Computed values

Calculations on the reaction Mg(C5H5)2(g) + NH2* → NH(MgC5H5)* + C5H6(g) (exchange with a surface group; the two bonds swap partners) at a surface Ga atom on GaN(0001) with co-adsorbed H on surrounding sites (θ(H) = 3/4, H adsorbed on a neighbouring Ga atom, in-plane cell area 1.05 nm²) with transition-state theory on r2SCAN+rVV10 (remark: not checked against measurements; the surface rearranged as it relaxed) yield a log10 of the rate constant of crossing the barrier in s⁻¹ (from an intermediate, 700 °C) of 4.1, a log10 of the rate constant of crossing the barrier in s⁻¹ (from an intermediate, 900 °C) of 5.8 and a log10 of the rate constant of crossing the barrier in s⁻¹ (from an intermediate, 1100 °C) of 7.0.

Calculations on a free-standing (111) film of 3 cation layers cut from polar orthorhombic (Pca21) HfO2 (polar axis c, in-plane lattice relaxed, with areas as cut, bare) with one-shot HSE06 on r2SCAN+rVV10 orbitals and geometries (remark: not checked against measurements; the k-mesh can miss a band edge) yield an electron affinity (from the bulk band edge, polarization's positive face) of 1.20 eV and an electron affinity (from the bulk band edge, polarization's negative face) of 2.59 eV.

Calculations on the etch step H(g) → H (on the site's neighbour Si), with none of the surface's bonds parted (the first reaction of H• near the Si-Si back bond of (*Si)2SiH2; once the site has reacted with 1 H2) on Si0.5Ge0.5(100)-(2×1), with one H on each dimer atom (at a site with one Si that starts bonded to Si at 2.35, Si at 2.36, Si at 2.39 and Ge at 2.41 Å, 1.22 nm² cell) with RPBE//r2SCAN+rVV10 (remark: not checked against measurements; one random arrangement of the alloy) yield a reaction energy (from the separated reactants to the product) of -0.69 eV.

Calculations on the gas-phase ion-pair formation e⁻ + GeN → Ge⁻ + N⁺ + e⁻ (parent molecule: germanium mononitride) with r2SCAN-D4//ωB97X-D3(BJ) (remark: not checked against measurements) yield a thermochemical threshold energy at 0 K of 16.86 eV.

Calculations on polar orthorhombic (Pca21) Hf0.5Zr0.5O2 with Ca on 6.25% of the cation sites and compensating vacancies on 3.12% of the O sites (stress-free, one quasi-random Hf15Zr15Ca2O62 cell) with r2SCAN+rVV10 yield an effective coordination number of O of 3.4 and a mean bond length of O of 2.136 Å.

Calculations on the gas-phase reaction Al(CH3CH(CH3)O)(CH3)2 + cyclo[CH2SiH2CH2SiH2] → Al(CH2SiH2CH2SiH2OCH(CH3)2)(CH3)2 (second reactant: a molecular model of a carbosilane ring of two Si; surface modeled: a low-k organosilicate) with ωB97X-D3(BJ) (remark: the new group bends back onto the metal, which a surface may not allow; the bond is only partly broken in the product) yield a Hirshfeld charge on the Al in the product of 0.43 e and a Hirshfeld charge on the Si at the reaction site in the product of 0.41 e.

Calculations on an O vacancy near the interface of Hf0.5Zr0.5O2/SiO2 on Si(001) (0.1 Å into the amorphous SiO2 from interface 2, the first interface of SiO2 with Hf0.5Zr0.5O2, total charge +1, reaction: H in the O vacancy → the vacancy + H on a nearby anion) with r2SCAN + transition-state theory with a kT/h prefactor (remark: one path at one site in one model; not checked against measurements) yield a log10 of the zero-point-corrected forward rate per second (at 125 °C) of -13.4 and a log10 of the zero-point-corrected forward rate per second (at 400 °C) of -2.4.

Calculations on phosphorus at the Σ3 (111) coherent twin boundary with a [1-10] tilt axis in fcc copper (sitting substitutionally on Cu positions, solute excess counted as 1.51 solute atoms per nm²) with LAK + Landauer transport (remark: the same calculation in r2SCAN missed its lab check on pure metals' clean boundaries; the solute hardly binds there; the solute's site lies off the boundary plane; may not be converged) yield a specific resistance added to the clean boundary's of 0.139 fΩ m², a specific resistance of 0.165 fΩ m², a mean electron reflection probability of 15.5 % and a Landauer conductance per area of 0.9419 ×10¹⁵ S/m².